Simulation summary

Sc₃Y₃C₂ (C2) was studied in DFT-LDA, where its electronic density of states near the Fermi level (within about 0.4 eV) equals 1.136 states/eV per atom. Within PBEsol+D3, the (11-20) LuCa₂SbO₆ surface (R-3) (5.7 Å thick film) is found to have a calculated direct band gap of 2.255 eV.